Simulation summary

[r2SCAN] Ni₃Pt (I4/mmm, #139): shear modulus = 92.7 GPa, Young's modulus = 244 GPa, Poisson ratio = 0.32, density = 13 g/cm³, hydrostatic bulk modulus = 223 GPa, universal anisotropy index = 0.52
[r2SCAN] ordered Ta₀.₂₅Nb₀.₇₅C (Cmmm, #65): permittivity at 633 nm (ε1) = -4.2, permittivity at 633 nm (ε2) = 9.8
[r2SCAN] CaGa₂Rh (Pnma, #62): field gradient Vzz (Ga) = 10.5 ×10²¹ V/m², field gradient's asymmetry (Ga) = 0.61, quadrupole coupling size (Ga) = 43.4 MHz, highest NQR line (Ga) = 23.0 MHz
[r2SCAN] V5GeSi2 (I4/mcm): bulk modulus = 197 GPa
[r2SCAN] Sc2Ag4In (R-3m): interband ε2 (3 eV) = 9.8, interband ε2 (5 eV) = 7.0
[r2SCAN] KPt₂S₃ (R-3m, #166): gap slope with pressure = -42.8 meV/GPa, calculated gap slope with log volume = 1.36 eV, calculated least direct gap slope with log volume = 1.38 eV, hydrostatic bulk modulus = 31.8 GPa
[r2SCAN] LiN₂P (P4₃2₁2, #96): energy above hull = 19 meV/atom, cohesive energy = 4.58 eV/atom, density = 2.92 g/cm³
[r2SCAN] GeMnSr (P4/nmm, #129): mean spins with what they induce (Mn) = 4.54 μB
[r2SCAN] ErGaS₅Sr₂ (Cmc2₁, #36): hole mass (along b) = 0.55 m_e, hole mass (along a) = 2.5 m_e, hole mass (along c) = 3.1 m_e
[r2SCAN] YCuGa5 (P4/mmm) (remark: metallic, and in good metals electrons carry most of the heat): electronic thermal conductivity by Wiedemann Franz at 300 K = 35 W/(m K), bulk over shear modulus = 2.21, longitudinal sound speed = 4.37 km/s, transverse sound speed = 2.32 km/s, mean sound speed = 2.59 km/s, Debye temperature = 295 K, minimum lattice thermal conductivity = 0.73 W/(m K)
[r2SCAN] Pd8Zn (I4/mmm): width of hyperbolic range = 0.00 eV, mean interband ε2 from 800 to 2500 nm = 45
[r²SCAN+rVV10] Te₅Y₆Zn (C2/m, #12): states at the Fermi level per eV per atom of its element (Y 4d) = 0.60, states at the Fermi level per eV per atom of its element (Zn 3d) = 0.028, states at the Fermi level per eV per atom of its element (Te 5s) = 0.004, states at the Fermi level per eV per atom of its element (Te 5p) = 0.064